crystal	space group	functional	remark	net moment [μB per atom]
copper divanadate	C2/m	vdW-DF	doubtful: it relaxed to a cell whose proportions differ from the given one's by over 8%	0.00
manganese ditelluride	P63/mmc	HSE06	-	1.02